Formula	Space group	System	Method	Remark	Result
GeSi13	P1	-	GFN1-xTB (tight binding)	-	theoretical widest gap near the Fermi level 0.511 eV; theoretical gap between filled and empty levels 0.511 eV
lithium strontium arsenide (LiSrAs)	Pnma	(010) surface plane, thickness t = 9.0 Å	HSE	-	ionization potential 3.37 eV
RhPd	P3m1	(11-20) surface, 8.1 Å film	PET-OMat-S (machine-learned potential)	-	surface energy 1.85 J/m²
calcium yttrium selenide (Ca6YSe8)	I4/mmm	Ta(Ca), site fraction 1/12	mBEEF	doubtful: it includes the strain energy of another functional's geometry	substitution energy 2.66 eV
platinum aluminum silicide (PtAl4Si)	P4/mmm	Ga(Si), site fraction 1/4	r²SCAN	-	density of states within about 0.4 eV of the Fermi level 0.254 states/eV per atom
vanadium oxide (V2O3)	R-3	(11-20) surface plane, thickness t = 7.2 Å	GGA-PBEsol	-	net moment 0.33 μB per atom
Mo2ReSSe5	Cm	two-dimensional crystal, 2 layers thick	r2SCAN+SOC	-	density of states within about 0.2 eV of the Fermi level 0.566 states/eV per atom
Hf2S7SeSnZr	P1	-	rev-vdW-DF2	-	energy of formation -1.33 eV per atom